Within DFT-LDA, Ge2SnS3 (P-3m1) is found to have a bulk modulus K of 71 GPa.
Co3RhNb2 (R-3m) was studied in MACE-MPA-0 (machine-learned potential), where its bulk modulus K equals 232 GPa.
Within PET-OMat-S (machine-learned potential), Lu2PrMg5 (I4/mmm) is found to have a bulk modulus K of 39 GPa.
Within SevenNet-l3i5 (machine-learned potential), AgHfLaN (Cmcm) is found to have a bulk modulus K of 80 GPa.
W3Se4 (P63/m) was studied in GGA-PBEsol, where its bulk modulus K equals 78 GPa.
HgSrBaGe (F-43m) (cell parameters taken from BaSrHgSn) was studied in GGA-PBEsol, where its bulk modulus K equals 24 GPa.
Mn2Ni3Co5 (Amm2) was studied in SevenNet-l3i5 (machine-learned potential), where its bulk modulus K equals 206 GPa.
Ni3V2 (Cmcm) was studied in GGA-PBEsol, where its bulk modulus K equals 218 GPa.
BeHg2ZnTe4 (P-4m2) was studied in PET-MAD-S 1.6+D3(BJ) (machine-learned potential), where its bulk modulus K equals 48 GPa.
Within GGA-PBEsol, Cu8Ru (I4/mmm) is found to have a bulk modulus K of 182 GPa.
cubic BaTiO3 (Pm-3m) was studied in MACE-MPA-0 (machine-learned potential), where its bulk modulus K equals 172 GPa. Measurements on it find a bulk modulus of 200 GPa (cubic perovskite).
Within MACE-MPA-0 (machine-learned potential), Hg2SiTe4 (I-42m) is found to have a bulk modulus K of 16 GPa.
Sc2YGe4 (Immm) (cell parameters taken from YSc2Si4) was studied in GGA-PBEsol, where its bulk modulus K equals 124 GPa.
Within MACE-MPA-0 (machine-learned potential), Ag7Cu (Fm-3m) is found to have a bulk modulus K of 87 GPa.
AlNi12Sb3 (P4/mmm) was studied in r2SCAN meta-GGA, where its bulk modulus K equals 192 GPa.
Within r2SCAN meta-GGA, Fe4InGaN2 (P-6m2) (remark: doubtful) is found to have a bulk modulus K of 165 GPa.
Within r2SCAN meta-GGA, Bi2CaO6 (P-31m) is found to have a bulk modulus K of 91 GPa.
Within SevenNet-0 (machine-learned potential), Pd6TaMg (P4/mmm) is found to have a bulk modulus K of 144 GPa.
Within PET-OMat-S (machine-learned potential), CrFe5Ga2 (I4/mmm) is found to have a bulk modulus K of 149 GPa.
SrGa2 (P6/mmm) was studied in GGA-PBEsol, where its bulk modulus K equals 47 GPa.
Within MACE-MPA-0 (machine-learned potential), Ti5Ge3C (P63/mcm) is found to have a bulk modulus K of 158 GPa.
Within HSE06 hybrid DFT, AlGa2InP4 (I-4) is found to have a bulk modulus K of 82 GPa.
LuLaP2 (P4/mmm) was studied in PET-OMat-S (machine-learned potential), where its bulk modulus K equals 77 GPa.
CoRh2Nb (P4/mmm) was studied in HSE06 hybrid DFT, where its bulk modulus K equals 277 GPa.